Computed values

Crystal & Space group & System & Method & Remark & Result \\
\hline
amorphous InGaZnO_x (In/Ga/Zn molar ratio 1/3/6) & - & Zn atom (neighbours O at 1.89, 1.90 and 1.98 Å; nearest metal Ga at 2.71 Å; 2.4 Å from the defect) at an O vacancy (charge +2; the missing O was bonded to 1 Ga and 3 Zn; nearest metals Zn at 1.9 Å, Zn at 2.4 Å, Ga at 2.8 Å, Zn at 3.0 Å and Zn at 3.1 Å) & LAK ΔSCF on r2SCAN geometries & not checked against measurements; a learned potential made the glass; without the cell's charged background, about 0.2 eV higher per unit of positive charge & Zn 2p binding energy relative to the average for zinc in the defect-free film 0.47 eV \\
methylated a-SiO$_2$ (SiOCH model) with 2.8 Si-CH$_3$ and 1.4 OH per nm² & - & reaction O-H* + HfCl4 → O-HfCl3* + HCl at a full inhibitor layer of bis(dimethylamino)dimethylsilane (bound by SiMe2(NMe2)2 + H* → SiC4H12N* + C2H7N; 0.7 per nm²), 10 Pa gas pressure, 1.45 nm² cell & transition-state theory on HSE06-D3(BJ)//r2SCAN+rVV10 & not checked against measurements; one patch of a glass that a learned potential made; the slab may have a lower form; with estimated vibrations & log10 of the site-normalised net rate (s⁻¹) at 150 °C, parallel reactions not considered -0.7; log10 of the site-normalised net rate (s⁻¹) at 250 °C, parallel reactions not considered -0.6; log10 of the site-normalised net rate (s⁻¹) at 350 °C, parallel reactions not considered -0.5 \\
Al(CH$_3$)$_3$Cl adsorbate on Rh(211) & - & - & rev-vdW-DF2 & a pose with a barely broken bond is lower; some starts fell apart, so it may be short-lived & closest C(ads)–Rh(surf) contact 2.43 angstrom; closest Cl(ads)–Rh(surf) contact 2.40 angstrom; r$_{max}$(Al–C), adsorbate-internal bonds 2.06 angstrom; Al-Cl bond length of the adsorbed species 2.34 angstrom \\
initially bare Si0.5Ge0.5(100), with buckled dimers (p(2×2)), after adsorbing 6.5 F per nm² & - & in-plane supercell area: 1.23 nm2 & r2SCAN+rVV10 & a rebuilt layer, which a real surface needn't reach; from a provisional projection; one random arrangement of the alloy & F-Si ICOHP (avg.), added F attached to 1 Si -8.40 eV; mean BO(F–Si) by ICOBI, added F bonded to 1 Si 0.67 \\
amorphous InGaZnO4 (cooled at 270 K/ps) & - & O atom (bonded to 1 In and 2 Ga; 3.24 Å from the defect) at an O vacancy holding one H (charge -1; as H on metal; the missing O was bonded to 2 In, 1 Ga and 1 Zn; nearest metals Ga at 1.8 Å, Zn at 1.9 Å, In at 2.3 Å, In at 3.5 Å and In at 3.6 Å) & HSE06 on r2SCAN geometries & such values missed their lab check; a learned potential made the glass; metals trap two of the electrons, and in HSE06 such forms are almost never as stable as charge +1; includes a lasting rearrangement of the glass & ¹⁷O QCC (C_Q) 4.48 MHz \\
monoclinic HfO2 & P21/c & W on Hf's site next to interstitial H, charge -1, C1 symmetry, local vibrational mode: the 2nd highest of 2, a bend or wag of H across its bond to W & HSE06 at r2SCAN's lattice & - & harmonic vibrational wavenumber 1232 cm^-1 \\
amorphous SiOCN with 11 at.% H (Si$_{40}$O$_{40}$N$_{18}$C$_{10}$H$_{14}$ model) & - & reaction Si-C + H2O → Si-OH + H-C of one molecule with one Si-C bond, one typical site, d(Si–C) = 1.88 Å, ∠Si–C–X = 106°, 106° and 129° to this bond, attacked Si coordination 2 O + 1 N + 1 C, leaving C coordination 2 H + 2 Si & r2SCAN+rVV10 & this method missed its lab check on reaction energies; the glass is a bond-switching model & energy of reaction from the separated gas molecule and glass, negative when energetically favored 0.08 eV \\
gaseous GaHMe2 & - & name: hydridodimethylgallium & PBE0-D3(BJ)//ωB97X-D3(BJ) & - & IE_v 9.70 eV \\
hydrogen-passivated Si(100)-2×1 surface with a single H on every dimer atom & - & surface Si atom (bonded to 3 Si, and to Si of the adsorbate; level with the adsorbate-free surface's top heavy atom) beside the adsorbed product of the step Si-H* + SiH2I2 → Si-SiH2I* + HI, surface coverage 0.85 nm⁻² & r2SCAN ΔSCF on r2SCAN+rVV10 geometries & its lab check passed, but had no case like this; the product may have lower forms & Si 2p3/2 XPS binding energy referred to the vacuum level of the surface before adsorption and calibrated to a single measured peak 104.01 eV; Si 2p3/2 BE shift from the substrate signal 0.16 eV; initial-state contribution to the Si 2p3/2 core-level shift relative to the substrate peak 0.04 eV; final-state relaxation term in BE(Si 2p3/2) − BE(substrate Si 2p3/2) 0.12 eV \\
fully strained (unrelaxed in-plane) epitaxial V layer on Ir(111) & - & - & PBEsol & the same calculation in r2SCAN+rVV10 missed its lab check on wetting; the program warned about an electronic state & binding energy per atom of the first monolayer relative to free atoms (positive = bound) 6.18 eV \\
Cu & Fm-3m & solute Mn on the (111) surface, unreconstructed, with the A step (close-packed, with a square microfacet), on the vicinal (557) surface with terraces 12.4 Å wide, one Mn per 7.6 Å of step, with Mn as an adatom on the terrace, in an hcp hollow & PBEsol & not checked against measurements; on a coarse k-mesh & E − E(adatom at its most stable terrace site) 0.00 eV \\
the aqueous half-reaction [MoF2(OH)2(H2O)2] + H⁺ + e⁻ ⇌ [MoF2(OH)(H2O)3] & - & - & ωB97M-V/C-PCM//B3LYP-D4 with no outer waters & the same calculation in ωB97M-V/SMD missed its lab check & standard reduction potential on the SHE scale -0.25 V \\
Cl at an interstitial site in amorphous Ga-Zn oxide (Ga:Zn = 1:5 at. ratio) & - & site average, E$_F$ at the conduction-band edge, referenced to ½Cl$_2$ & HSE06 & a learned potential made the glass; not checked against measurements & E^f (q = -1) -1.37 eV \\
NiAl intermetallic & Pm-3m & Ta-for-Al substitution (Ta$_\text{Al}$) & r2SCAN & - & ΔV$_{rel}$, 216-site supercell 7.1 Å^3; shortest defect–Ni distance 2.50 angstrom; net atomic charge of the Ta defect atom from Bader analysis 1.14 e \\
reaction iPr-dad* → CH3CH(CH3)NCHCHNC(CH3)CH3* + H* on Al/Co-terminated CoAl(110) & - & iPr-dad: 1,4-diisopropyl-1,4-diazabutadiene & r2SCAN+rVV10//rev-vdW-DF2 & the same calculation in rev-vdW-DF2 missed its lab check; the slab's lower magnetic state isn't used & activation barrier relative to the adsorbed reactant 0.59 eV; transition-state energy referenced to the vapour-phase reactant -2.99 eV \\
rock salt Al0.75Sc0.25N with Ca on 2.08% of the cation sites and Hf on 2.08% of the cation sites & - & stress-free, one quasi-random Al34Sc12HfCaN48 cell & r2SCAN+rVV10 & - & effective coordination number (ECN) of Al 5.8; mean bond length at Al sites 2.066 angstrom; effective coordination number (ECN) of Sc 5.9; mean bond length at Sc sites 2.160 angstrom; effective coordination number (ECN) of Ca 5.9; mean bond length at Ca sites 2.230 angstrom \\
the product complex of the gas-phase abstraction Co(tmeda)Cl2 + SiH3 → Co(tmeda)Cl + SiH3Cl & - & triplet; tmeda: tetramethylethylenediamine & PBE0-D3(BJ)//ωB97X-D3(BJ) & not checked against measurements; spin-contaminated & relative enthalpy ΔH at 298 K (isolated reactants taken as zero) -115.0 kJ mol⁻¹ \\
gas-phase reaction Zn(dmp)2 → Zn(dmp) + dmp & - & dmp: 3-dimethylaminopropyl & ωB97M(2)//PBE0-D3(BJ) & not checked against measurements & ΔH$_{diss}$(298 K) of the bond 335.6 kJ mol⁻¹ \\
a shorted capacitor of polar (Pca21) Hf0.5Zr0.5O2 (001) between W(110) electrodes & - & 8 cation planes thick, ordered alloy, bcc W strained to fit the film, abrupt single-domain model, polarization counted from cubic fluorite, with Ta in place of all the outermost cations and 1/2 O added for each outermost cation at its top interface, polarized toward the top interface, at the interface that the polarization points toward & r2SCAN+rVV10 & not checked against measurements & areal density of contacts between oxygen in the film and tungsten in the electrode 15.1 per nm²; shortest O(film)–W(electrode) distance 2.00 angstrom; ⟨d⟩ of O(film)–W(electrode) contacts 2.17 angstrom; areal density of contacts between tantalum in the film and tungsten in the electrode 29.0 per nm²; shortest Ta(film)–W(electrode) distance 2.67 angstrom; ⟨d⟩ of Ta(film)–W(electrode) contacts 3.26 angstrom \\
amorphous In-Ga-Zn oxide (In:Ga:Zn = 1:3:2) & - & Ga atom (bonded to 5 O; to 4 O without the defect; 2.48 Å from the defect) at interstitial H (charge -1; as a hydroxyl; nearest metals Ga at 2.4 Å, Ga at 2.5 Å, Zn at 2.6 Å, Zn at 2.7 Å and In at 2.8 Å) & r2SCAN & such values missed their lab check; a learned potential made the glass; metals trap two of the electrons, and in HSE06 such forms are almost never as stable as charge +1 & ⁷¹Ga NMR quadrupolar coupling parameter C_Q 20.4 MHz; electric field gradient asymmetry parameter 0.07 \\
pristine Ru(0001) & - & band of the C-H stretch of CH3 bonded to N (the highest in wavenumber of 5 such; one mode per cell) at the reacting site after the step Hf(NMe2)4 → Hf(NMe2)3* + NMe2*, slab model with a cell area of 1.0 nm² & r2SCAN+rVV10 & the product may have lower forms & mean internuclear distance r of the bonds taking part in the stretch 1.090 angstrom; Cartesian IFC between the bonded atoms in the bond direction 30.0 eV/Å² \\
A15 Mo$_3$Ga & - & r2SCAN-relaxed structure & LAK + Boltzmann transport with a constant mean free path & not checked against measurements & orbital MR (B ⊥ I, Bλ = 100 T nm, three-axis average) 1.4 %; orbital MR (B ⊥ I, Bλ = 1000 T nm, three-axis average) 31 %; longitudinal orbital MR ratio [ρ(B) − ρ(0)]/ρ(0) at Bℓ = 100 T nm, three-axis mean 0.22 %; longitudinal orbital MR ratio [ρ(B) − ρ(0)]/ρ(0) at Bℓ = 1000 T nm, three-axis mean 2.6 % \\
gas-phase reaction Fe(CO)4(PH3) → Fe(CO)4 + PH3 & - & - & r2SCAN-D4//PBE0-D3(BJ) & this method missed its lab check; a ground state's spin is unsure & ΔH$_{diss}$(298 K) of the bond 149.2 kJ mol⁻¹ \\
antipolar orthorhombic (Pbca) HfO2 with Si on 12.5% of the cation sites, with the dopants filling adjacent cation planes in turn, normal to the polar phase's c axis & - & supercell of Hf$_{28}$Si$_4$O$_{64}$, σ$_{ij}$ = 0 for all components & r2SCAN+rVV10 & - & V/N$_{cation}$ 32.39 Å^3 \\
polar orthorhombic ZrO$_2$ (space group Pca2_1) with 6.25% of the cations replaced by La and 3.12% of the anions replaced by F & - & fully relaxed, single Zr$_{30}$La$_2$O$_{62}$F$_2$ SQS & r2SCAN+rVV10 & - & mean La charge state from Bader partitioning, positive for electron loss 2.17 e; mean Zr charge state from Bader partitioning, positive for electron loss 2.69 e; mean O charge state from Bader partitioning, positive for electron loss -1.34 e; mean F charge state from Bader partitioning, positive for electron loss -0.81 e \\
monoclinic ZrO2 & P21/c & Mn on Zr's site, in its lowest form at each charge & HSE06 & not checked against measurements & transition level ε(2-/-) measured from the VBM 2.80 eV; pressure coefficient of ε(-1/-2) − E$_V$ 25 meV/GPa; ∂(E$_{CBM}$ − ε(-1/-2))/∂P -29 meV/GPa \\
the gas-phase reaction Ru(C2H5)Cp(CO) + SiF(OH)(OSiH3)2 → RuH(OSiF(OSiH3)2)(C2H5)Cp(CO) & - & second reactant: a molecular model of a silanol beside a fluoride; surface modeled: silica & r2SCAN-D4//ωB97X-D3(BJ) & not checked against measurements & activation enthalpy ΔH‡ at 298 K for the singlet pathway from isolated reactants 41.2 kJ mol⁻¹ \\
electron-impact fragmentation of Mo(C$_2$H$_4$)(CO) gas into the anion Mo(C$_2$H$_4$)⁻ and the cation CO⁺ & - & - & r2SCAN-D4//ωB97X-D3(BJ) & not checked against measurements; a ground state's spin is unsure & thermochemical onset at 0 K 14.89 eV \\
titanium nitride TiN & Fm-3m & close-packed step with a square microfacet (A-step) on the N termination of the (111) surface, single-height unreconstructed steps separated by 6.9 Å terraces on (112), edge termination ranked second in stability by PBEsol at the centre of the chemical potential window, lowest coordination number 3 on Ti, 1.3 N atoms missing per period with respect to bulk and terraces & PBEsol & the same calculation in r2SCAN+rVV10 missed its lab check; the unreconstructed terrace may be unstable against steps & step energy per repeat unit at the midpoint of the pure-element chemical potential limits -618 meV; step energy per unit length at chemical potentials midway between the pure-element limits -207.4 meV/Å; step energy per repeat unit under Ti-rich conditions (Δμ_Ti = 0 relative to elemental Ti) -3209 meV; step energy per repeat unit under N-rich conditions (Δμ_N = 0 relative to elemental N) 1974 meV \\
aluminum antimonide AlSb & - & As interstitial (As$_\text{i}$), under the most favourable growth conditions for the dopant, Δμ_As = -0.74 eV relative to the elemental phase & r2SCAN+rVV10 with HSE06 band edges & a lower state may be missing; not checked against measurements & defect formation energy at the valence band maximum (q = +1) 2.75 eV; defect formation energy at the valence band maximum (q = 0) 3.41 eV; defect formation energy at the valence band maximum (q = -1) 4.18 eV; defect formation energy at the valence band maximum (q = -2) 6.91 eV; midgap formation energy 3.31 eV \\
product complex of the gas-phase protolysis Ru(EtCp)(dmpd) + N2H4 → Ru(NH2NH)(dmpd) + EtCpH & - & singlet; EtCpH: 1-ethylcyclopentadiene, dmpd: 2,4-dimethylpentadienyl & ωB97X-D3(BJ) & - & hydrogen–carbon distance for the bond that the reaction forms 1.10 angstrom; H–C Mayer BO (bond made in the reaction) 0.89 \\
electron-impact fragmentation of W(CO)$_4$(N$_2$) gas into the anion W(CO)$_4$⁻ and the cation N$_2$⁺ & - & - & r2SCAN-D4//ωB97X-D3(BJ) & not checked against measurements & thermochemical onset at 0 K 14.58 eV \\